r2SCAN meta-GGA predicts that a (011)-oriented Ga1 La1 Te2 surface (No. 11) (remark: about 1.2 eV more on a face of like energy) has a depth of the valence band maximum below the vacuum level in semilocal DFT of 4.57 eV and an electron affinity at the semilocal level of 3.26 eV.